Computed values

LDA on r2SCAN+rVV10 geometries gives a free-standing wurtzite (P6_3mc) ZnO(0001) slab with 7 cation layers (2×2 cell, with 2 × (OH⁻ added on the positive face and H⁺ added on the negative face), doped with 2 N for O and 1 O vacancy per 36 Å² cell, dopants in the outermost cation layer at the polarization's positive face) (remark: not checked against measurements) a solution energy with NH3 consumed and H2O released of 1.020 eV per N.